Simulation summary

## RhPt [I4₁/amd, tetragonal]
vdW-DF-cx results
density of electronic states g(E) within roughly 0.2 eV on either side of the Fermi level: 1.740 states/eV per atom
avg. Fermi velocity v_F: 3.741 10⁵ m/s

## Zn₃Al₂Se₆ [R3, rhombohedral]
DFT (PBEsol) results
enthalpy of formation: -0.7 eV atom⁻¹

## D019 MoCo3 [P63/mmc], Ir substituting for Mo, 1 in 6
DFT (r2SCAN) results
unit-cell edge length a: 5.062 Å
unit-cell parameter c: 4.106 Å
average of the 12 shortest interatomic distances from the doping site: 2.533 Å
relative change in volume per atom: 0.407 %

## TiMo₆Al [C2/m, monoclinic], neutral vacancy on the Mo sublattice (next to 3 Al, 10 Mo and 1 Ti), 24-atom supercell, elemental reference states
DFT (LDA) results
remark: doubtful: it includes the strain energy of another functional's geometry
defect formation energy: 3.3 eV

## Hf₃Ni₄Si₄ [Immm, orthorhombic], neutral vacancy on the Hf sublattice (12-fold site), 33-atom supercell, elemental reference states
DFT (r2SCAN) results
defect formation energy: 4.2 eV

## LuNbO₄ [C2/m, monoclinic], (001) facet, film thickness 13.5 Å
DFT (PBEsol) results
VBM depth below vacuum: 7.4 eV

## ZnBi2F12, O substituting for F (site 2 of 6) in a sheet, 8.33% O
hybrid DFT (HSE06) results
computed largest energy gap near the Fermi level: 4.277 eV
computed occupied-unoccupied gap: 3.773 eV
M_tot per cell: 1 Bohr magnetons

## Hf₂ZrVSe₈ [P2/m, monoclinic]
DFT (r2SCAN) results
density of electronic states g(E) within roughly 0.4 eV on either side of the Fermi level: 0.266 states/eV per atom
spin polarization near the Fermi level: 59.46 %
largest on-site spin moment: 1.509 Bohr magnetons

## Mn₂VPO₇ [Cm, monoclinic], Al replacing Mn, 1 in every 8 substituted
DFT (r2SCAN) results
energy of substitution: -2.1 eV

## CsCl-type TiCo, Bi replacing Co, 1 in every 16 substituted
DFT (PBEsol) results
energy of substitution: 2.4 eV

## YIrSn [Pnma, orthorhombic], Pt replacing Ir, 1 in every 8 substituted
TM results
density of electronic states g(E) within roughly 0.4 eV on either side of the Fermi level: 0.570 states/eV per atom

## half-Heusler NiMnSb, (110) facet, film thickness 4.1 Å
DFT (LDA) results
computed energy gap: 0.0 eV
experiment: bulk NiMnSb (C1_b half-Heusler, F-43m): band gap 0 eV (metallic, no gap)

## AuCu₂Sn₃ [R3̄, rhombohedral], (112̄0) facet, film thickness 10.9 Å
hybrid DFT (HSE06) results
vacuum work function: 4.3 eV

## Mg2Ge3O8 [P63mc], Cu substituting for Mg (4-fold site), 1 in 4
LDA+U results
computed largest energy gap near the Fermi level: 1.976 eV
computed occupied-unoccupied gap: 0.000 eV

## Ta2NbWC4 [R3m]
DFT (PBEsol) results
computed energy gap: 0.0 eV

## NaZnP [P6₃/mmc, hexagonal], neutral antisite Zn on the Na sublattice, 24-atom supercell
hybrid DFT (HSE06) results
computed largest energy gap near the Fermi level: 0.404 eV
computed occupied-unoccupied gap: 0.000 eV

## Cd5STe4 [I-4m2], (100) surface, 6.8 Å film
HSE12s results
computed minimum vertical band gap: 1.952 eV

## La₂Pd₆In [P3̄m1, trigonal], (101̄1) facet, film thickness 11.6 Å
DFT (r2SCAN) results
surface energy σ: 1.1 J m-2

## HfTiPd4Al2 [P-6m2]
r2SCAN+D3(BJ) results
enthalpy of formation: -0.8 eV atom⁻¹

## CaNi₄O₈ [R3̄m, rhombohedral], F replacing O (site 1 of 2), 1 in every 16 substituted
DFT (r2SCAN) results
unit-cell edge length a: 5.685 Å
unit-cell parameter c: 16.55 Å
average of the 3 shortest interatomic distances from the doping site: 2.078 Å
relative change in volume per atom: -0.339 %

## MnFeAl₂ [Cmcm, orthorhombic]
DFT (PBEsol) results
density of electronic states g(E) within roughly 0.4 eV on either side of the Fermi level: 0.907 states/eV per atom
spin polarization near the Fermi level: -66.37 %
largest on-site spin moment: 2.089 Bohr magnetons

## CuO [P4₂/mmc, tetragonal], Ge replacing O, 1 in every 16 substituted
r2SCAN+rVV10 results
energy of substitution: 3.1 eV

## Y₃ZrRh₄ [P4/mmm, tetragonal], Hf replacing Y (14-fold site), 1 in every 12 substituted
DFT (PBEsol) results
density of electronic states g(E) within roughly 0.4 eV on either side of the Fermi level: 0.641 states/eV per atom

## Y₆Ir₃CoNi₂Zn₃ [Imm2, orthorhombic]
SOGGA results
remark: doubtful: it includes the strain energy of another functional's geometry
excess enthalpy over a mechanical mixture of Imm2 Y₂IrCoZn and Imm2 Y₂IrNiZn: -0.251 meV atom⁻¹